Computed values

Calculations on B replacing O in m-zirconium dioxide (at the 4e position, surrounded by 3 zirconium and 1 oxygen atoms averaging 2.21 Å away) with r2SCAN yield a distance between B and its nearest neighbor Zr in the -3 charge state of 2.16 Å and an off-center distance of the B dopant, charge state -3 of 0.98 Å.